Co at the Ru(0001)/N-terminated wurtzite AlN(000-1) coincidence interface, one solute atom per 0.76 nm², matched at 4:3 surface cells, rotated by 30°, AlN strained by 0.5% and 0.5% | DFT (r2SCAN) (remark: this method missed its lab check; an idealized interface, with no sites tried inside the AlN) | solute-induced change in the work of separation per solute atom in the Rice-Wang model, solute on the Ru side after fracture (negative = embrittling) -0.04 eV | solute-induced change in work of separation, with the solute on the Ru side after fracture -0.01 J/m^2
Ag in bcc Mo at the Σ = 3 symmetric tilt boundary, GB plane (111), rotation axis [1-10], one solute atom per 0.69 nm² | DFT (r2SCAN) (remark: only its sign was checked against measurements) | change in Griffith work of interfacial separation per solute atom (Rice-Wang, negative if embrittling), solute at the energetically preferred site on either fracture surface -0.99 eV | work of separation with solute minus that without, per area (solute at the most stable site of either fracture surface) -0.23 J/m^2
MoSi2 (C11b), (114)[1-10] symmetric tilt GB, Cl on Si site, one solute atom per 0.81 nm² | RPBE (remark: not checked against measurements; the fracture surfaces are metastable) | change in Griffith work of interfacial separation per solute atom (Rice-Wang, negative if embrittling), solute at the energetically preferred site on either fracture surface -4.18 eV
In at the coincidence interface of Cu(111) with N-terminated TiN(111), one solute atom per 0.66 nm², matched at 4:3 surface cells, rotated by 30°, TiN strained by -2.4% and -2.4% | DFT (PBEsol) (remark: the same calculation in r2SCAN missed its lab check; an idealized interface, with no sites tried inside the TiN) | Rice-Wang embrittlement energy per solute atom, signed negative for embrittlers and positive for cohesion enhancers, solute ending up on the TiN fracture surface -1.83 eV
C segregated at the Σ9 (114)[1-10] symmetric tilt grain boundary in fcc Ir, one solute atom per 1.25 nm² | DFT (PBEsol) (remark: only its sign in r2SCAN was checked against measurements; the parted cell's thin grains changed as it relaxed) | change in ideal work of separation per segregant atom, Rice-Wang thermodynamic model, segregant remaining at its as-fractured site (negative if embrittling) -0.77 eV
H at the coincidence interface of Al(111) with Al2-terminated α-Al2O3(0001), one solute atom per 0.83 nm², matched at 3:1 surface cells, rotated by 30°, Al2O3 strained by 2.8% and 2.8% | RPBE (remark: the same calculation in r2SCAN missed its lab check; an idealized interface, with no sites tried inside the Al2O3; the interface's composition is only metastable; the fracture surfaces are metastable; the conductor would break within itself first) | solute-induced change in the work of separation per solute atom in the Rice-Wang model, solute on the Al side after fracture (negative = embrittling) 0.08 eV
interstitial O at the coincidence interface of Al3Sc(111) with Si-terminated 3C-SiC(111), one solute atom per 1.16 nm², matched at 4:13 surface cells, rotated by 13.9°, SiC strained by 4.1% and 4.1% | DFT (PBEsol) (remark: the same calculation in r2SCAN missed its lab check; an idealized interface, with no sites tried inside the SiC; the conductor would break within itself first) | Rice-Wang embrittlement energy per solute atom, signed negative for embrittlers and positive for cohesion enhancers, solute ending up on the Al3Sc fracture surface -0.26 eV
Cl substituting for Si at the coincidence interface of B20 CoSi(001) with N-terminated TiN(111), one solute atom per 1.15 nm², matched at 6:15 surface cells, rotated by 0°, TiN strained by 1.5% and -2.4% | DFT (r2SCAN) (remark: this method missed its lab check; an idealized interface, with no sites tried inside the TiN; the host has moments that may be an artifact; the interface was relaxed in a higher electronic state) | Rice-Wang embrittlement energy per solute atom, signed negative for embrittlers and positive for cohesion enhancers, solute ending up on the TiN fracture surface -2.10 eV | change in Griffith work of interfacial separation due to the solute, per unit area, solute on the TiN free surface after cleavage -0.29 J/m^2
P segregated to the coincidence interface between Mo(001) and TiN(001), one solute atom per 0.79 nm², matched at 8:9 surface cells, rotated by 45°, TiN strained by -0.7% and -0.7% | DFT (r2SCAN) (remark: this method missed its lab check; an idealized interface, with no sites tried inside the TiN) | solute-induced change in the work of separation per solute atom in the Rice-Wang model, solute on the Mo side after fracture (negative = embrittling) -0.95 eV | solute-induced change in work of separation, with the solute on the Mo side after fracture -0.19 J/m^2
copper at the coincidence-lattice interface of molybdenum (110) with the tantalum-terminated (0001) face of WC-type TaN, one solute atom per 1.05 nm², matched at 15:14 surface cells, rotated by 0.4°, TaN strained by 1.4% and -0.7% | DFT (PBEsol) (remark: the same calculation in r2SCAN missed its lab check; an idealized interface, with no sites tried inside the TaN) | solute-induced change in the work of separation per solute atom in the Rice-Wang model, solute on the Mo side after fracture (negative = embrittling) -0.51 eV
manganese impurity at the CSL Σ5 (210)[001] symmetric tilt boundary in fcc copper, one solute atom per 0.86 nm² | DFT (r2SCAN) (remark: only its sign was checked against measurements) | change in Griffith work of interfacial separation per solute atom (Rice-Wang, negative if embrittling), solute at the energetically preferred site on either fracture surface 0.08 eV | work of separation with solute minus that without, per area (solute at the most stable site of either fracture surface) 0.01 J/m^2
Al solute atom at the [0001]-tilt Σ7 (21-30) symmetric GB in hexagonal close-packed Ru, one solute atom per 0.61 nm² | DFT (r2SCAN) (remark: only its sign was checked against measurements; the host has moments that may be an artifact) | change in Griffith work of interfacial separation per solute atom (Rice-Wang, negative if embrittling), solute at the energetically preferred site on either fracture surface -0.65 eV | work of separation with solute minus that without, per area (solute at the most stable site of either fracture surface) -0.17 J/m^2
interstitial B at the (211) twin boundary in C11b WSi2, one solute atom per 0.85 nm² | DFT (PBEsol) (remark: not checked against measurements) | change in ideal work of separation per segregant atom, Rice-Wang thermodynamic model, segregant remaining at its as-fractured site (negative if embrittling) -0.41 eV
Th segregant at the N-terminated Ir(111)/TiN(111) coincidence interface, one solute atom per 1.02 nm², matched at 16:13 surface cells, rotated by 13.9°, TiN strained by 0.8% and 0.8% | DFT (r2SCAN) (remark: this method missed its lab check; an idealized interface, with no sites tried inside the TiN) | Rice-Wang embrittlement energy per solute atom, signed negative for embrittlers and positive for cohesion enhancers, solute ending up on the TiN fracture surface -0.20 eV | change in Griffith work of interfacial separation due to the solute, per unit area, solute on the TiN free surface after cleavage -0.03 J/m^2
P occupying Ni sites at the coincidence-lattice interface of NiAl(110) against Ta-terminated TaN(0001) (WC structure), one solute atom per 1.51 nm², matched at 13:20 surface cells, rotated by 16.1°, TaN strained by 1.5% and -0.6% | RPBE (remark: the same calculation in r2SCAN missed its lab check; an idealized interface, with no sites tried inside the TaN; the conductor would break within itself first) | Rice-Wang embrittlement energy per solute atom, signed negative for embrittlers and positive for cohesion enhancers, solute ending up on the NiAl fracture surface 0.18 eV
Ni substituting for Sc at the Σ5 (210)[001] symmetric tilt grain boundary in L1_2-Al3Sc, one solute atom per 1.12 nm² | RPBE (remark: not checked against measurements) | change in Griffith work of interfacial separation per solute atom (Rice-Wang, negative if embrittling), solute at the energetically preferred site on either fracture surface 0.08 eV